## H-Si(110) surface with each top Si atom singly terminated, etch step (*Si)(*SiH)2SiH + NH3(g) → (*Si)(*SiH)SiH(NH2) + *SiH2 (NH3 breaking the Si-Si chain bond), 1.25 nm² supercell
HSE06-D3(BJ)//r2SCAN+rVV10 with a ωB97M-V cluster correction results
remark: r2SCAN+rVV10 missed its lab check on barriers
activation energy E_a with respect to the adsorbed reactant state: 1.90 eV
barrier height relative to the separated reactants: 1.73 eV
reverse barrier: 1.23 eV
overall E_a (max. rise from any state to a later state): 1.90 eV